* SrCaTiMnO6 (space group Pmmm): LDA+U (remark: doubtful: it includes the strain energy of another functional's geometry) mixing enthalpy with respect to P4/mmm Sr2TiMnO6 and P4/mmm Ca2TiMnO6 1.839 meV per atom